- Sb₂SeTe₂ [R3m, #160], atomically thin sheet, 1 layer thick: LDA (remark: doubtful) ionization potential (IP) 5.6 eV
- WSSe [R3m, #160], atomically thin sheet, 1 layer thick: LDA (remark: doubtful) ionization potential (IP) 6.0 eV
- WMoO₄ [Cm, #8], atomically thin sheet, layer count 2: r²SCAN ionization potential (IP) 6.7 eV
- BiSbSeTe₂ [R3m, #160], atomically thin sheet, layer count 2: r2SCAN+rVV10 (remark: doubtful) ionization potential (IP) 5.1 eV
- GeSi₂N₄ [P2₁/m, #11], (010) face, 4.5-Å-thick slab: GGA-PBE ionization potential (IP) 5.9 eV
- MoS₂, atomically thin sheet: GGA-PBEsol ionization potential (IP) 6.0 eV
- In₂SeS [Cm, #8], atomically thin sheet, layer count 2: vdW-DF-cx ionization potential (IP) 5.8 eV
- In₂GaAs₃ [I4̄m2, #119], (100) face, 6.3-Å-thick slab: HSE06 ionization potential (IP) 5.2 eV
- Al₂AsSb [P3m1, #156], (112̄0) face, 4.2-Å-thick slab: HSE06@PBE ionization potential (IP) 5.8 eV
- ZnSn₂O₅ [Cmcm, #63], (001) face, 10.4-Å-thick slab: GGA-PBE ionization potential (IP) 6.6 eV
- GeSiAs₂O [Cc, #9], (010) face, 12.7-Å-thick slab: GGA-PBEsol ionization potential (IP) 5.2 eV
- NaSnS₂ [R3̄m, #166], (112̄0) face, 7.7-Å-thick slab: GGA-PBEsol ionization potential (IP) 4.9 eV
- ZrSnS₄ [C2/m, #12], atomically thin sheet, 1 layer thick: PBE+D3(BJ) ionization potential (IP) 6.5 eV
- InI [Cmcm, #63], (010) face, 6.2-Å-thick slab: HSE06@PBE ionization potential (IP) 5.2 eV
- BiSb3Se2Te4 [Cm], sheet, 1 layer: revPBE+D3(BJ) ionization potential (IP) 5.0 eV
- CuPt-ordered Ga₂PAs, (112̄0) face, 3.9-Å-thick slab: GGA-PBEsol ionization potential (IP) 5.4 eV
- 6H-ZnS, (101̄0) face, 10.9-Å-thick slab: HSE06@PBE ionization potential (IP) 5.9 eV [measured: ZnS (phase not stated): ionisation energy = 7.5 eV]
- AlIn₃Se₄ [P1, #1], atomically thin sheet, 1 layer thick: r2SCAN+D3(BJ) (remark: doubtful) ionization potential (IP) 5.6 eV
- In₂ClBr [Amm2, #38], atomically thin sheet, layer count 2: vdW-DF-cx (remark: doubtful) ionization potential (IP) 4.4 eV
- Hf₃TiS₈ [P2/m, #10], atomically thin sheet, layer count 2: r2SCAN+D3(BJ) ionization potential (IP) 6.5 eV
- ScN, slab model of the (001) surface, roughly 11 Å in thickness, outermost Sc sites occupied by Al: GGA-PBEsol ionization potential (IP) 5.4 eV
- MgGeO₃ ilmenite, (0001) face, 9.2-Å-thick slab: LDA ionization potential (IP) 6.0 eV
- cubic SrCl₂, (111) face, 12.0-Å-thick slab: GGA-PBE ionization potential (IP) 7.3 eV
- Ca₂SeTe [R3m, #160], (112̄0) face, 7.1-Å-thick slab: WC ionization potential (IP) 4.8 eV